Calculated properties

LAK with a full core hole on r2SCAN geometries predicts that an O atom (of a hydroxyl; neighbours Ga at 1.86 Å (which has 4 O), Zn at 1.92 Å (4 O); H at 0.982 Å; 0.98 Å from the defect) at interstitial H (charge +1; as a hydroxyl; nearest metals Ga at 2.4 Å, Zn at 2.4 Å, In at 3.1 Å, Ga at 3.3 Å and Ga at 3.3 Å) in a-InGaZnO₄ (low density, 5.24 g/cc) (1 eV broadening applied, energy calibrant: measured ZnO peak) (remark: such values missed their lab check; a learned potential made the glass) has an O K-edge onset energy (σ = 0.25 Mb) of 534.24 eV, a spectral centroid E_c of the oxygen K-edge absorption in the range 528 to 548 eV of 539.32 eV, an energy of the 1st of 2 peaks in the oxygen K-edge X-ray absorption spectrum of 537.0 eV and an O K-edge absorption peak energy (2nd of 2 peaks) of 546.3 eV.